First-principles data

| compound | symmetry | case | functional | remark | result | lab value |
|---|---|---|---|---|---|---|
| AlMg | R-3m, no. 166 | - | DFT (PBE) | doubtful | c-axis lattice parameter 14.69 Å | - |
| VTi<sub>6</sub>SiC<sub>4</sub> | P-6m2, no. 187 | +1% biaxial strain parallel to (10-10) | DFT (PBEsol) | - | c-axis lattice parameter 18.33 Å; density 4.756 g cm⁻³; average nearest-neighbour interatomic distance 2.201 Å; shortest bond length from V to its first coordination sphere 2.855 Å; maximum first-shell bond length around vanadium 3.042 Å; lattice strain Δd/d<sub>0</sub> of the (10-10) planes -0.567 % | - |
| TiSiO4 | I41md | +1.5% biaxial strain in the (100) plane | DFT (PBE) | - | c-axis lattice parameter 5.832 Å; density 4.050 g cm⁻³; average nearest-neighbour interatomic distance 1.815 Å; shortest bond length from O to its first coordination sphere 1.754 Å; maximum first-shell bond length around oxygen 2.021 Å; lattice strain Δd/d<sub>0</sub> of the (100) planes -0.717 % | - |
| boron nitride (BN) | P-6m2, no. 187 | [11-20] axis strained uniaxially by -1% | rev-vdW-DF2 | - | c-axis lattice parameter 6.475 Å; density 2.350 g cm⁻³; average nearest-neighbour interatomic distance 1.441 Å; shortest bond length from N to its first coordination sphere 1.441 Å; maximum first-shell bond length around nitrogen 1.449 Å; average lateral strain 0.094 % | unstrained BN (cubic, F-43m): density 3.47 g/cm³ (298 K); unstrained BN (α, hexagonal, P-6m2): a = 2.504, c = 6.661 Å |